Computed values

According to DFT (r2SCAN), I on Si's site in diamond cubic Si [Fd-3m] (charge +1) (remark: rough, as its electronic state depends on the k-points) has a shortest I–Si interatomic distance of 2.76 Å, an I–Si stretching force constant for the nearest Si atom of 1.2 eV/Å², an iodine–silicon separation for the 2nd through 4th closest neighboring silicon atoms of 2.84 Å and a radial force constant kr between I and each of the 2nd to 4th closest neighbouring Si atoms of 0.6 eV/Å².